First-principles data

Formula	Symmetry	System	Method	Result
CrTaN2(11-20) surface	No. 194	-	DFT (PBEsol)	work function φ 4.06 eV
CdZnInOF5	No. 7	-	r2SCAN+rVV10	crystallographic density Dx 5.64 g/cm3; formation energy ΔEcp relative to the most competing phases 76 meV/atom; cohesive energy (E_coh) 3.86 eV atom⁻¹
In5GaSn	No. 57	-	DFT (r2SCAN)	total magnetic moment per atom 0.00 μB per atom
Tb2Au2In	No. 127	-	DFT (r2SCAN)	intrinsic (phonon-limited) resistivity along the easy transport direction at 300 K 32.84 μΩ-cm
AlGeF5	No. 19	-	DFT (r2SCAN)	formation enthalpy -3.11 eV atom⁻¹
ZrRuSi2	Cmcm	(132) surface	DFT (r2SCAN)	work function φ 4.30 eV
Nb4CN2	No. 65	-	DFT (r2SCAN)	total magnetic moment per atom 0.00 μB per atom
ordered Cs2SnBr1.5Cl4.5	No. 99	-	G₀W₀@r2SCAN (with r2SCAN's spin-orbit coupling added)	calculated min. direct gap (G0W0, incl. SOC) 4.84 eV; calculated difference between the direct and fundamental band gaps (G0W0+SOC) 0.00 eV